Simulation summary

Crystal, Case, Functional, Remark, "ΔE_seg for the most stable segregation site, bulk Ru substitutional reference (negative = attractive) [eV]"
Au at the coincidence-site interface formed by Ru(0001) and low (α) quartz SiO2(0001) with O termination, "1 solute per 0.82 nm², 13:4 surface unit cell match, twist angle 13.9°, SiO2 strain -0.9% and -0.9%", RPBE, "not checked against measurements; an idealized interface, with no sites tried inside the SiO2", -0.99
fluorine at the coincidence interface joining Ru(0001) to β-Si3N4(0001), "1 solute per 1.58 nm², 25:3 surface unit cell match, twist angle 30°, Si3N4 strain 2.6% and 2.6%", DFT-PBEsol, "not checked against measurements; an idealized interface, with no sites tried inside the Si3N4", -4.05